Calculated properties

Within TM, monoclinic ordered Cs₀.₅K₀.₅CdAs₀.₂₅P₀.₇₅ (space group Cm, #8) (remark: doubtful: it includes the strain energy of another functional's geometry) is found to have an energy of mixing from CsKCd2P2 and CsKCd2As2 in the P-3m1 structure of 1.943 meV/atom.

Within MACE-MPA-0 (machine-learned potential), trigonal Ni₂AuSn₂ (space group P3m1, #156) (P = 6 GPa) is found to have a lowest optical phonon at the zone centre (negative if imaginary) of 81.31 cm⁻¹.

tetragonal HfAlC₂ (space group P4/mmm, #123) was studied in HISS, where its bulk modulus equals 205 GPa.

Pb2HfZrO6 (space group Imm2) was studied in MACE-MPA-0 (machine-learned potential), where its formation energy equals -2.61 eV per atom.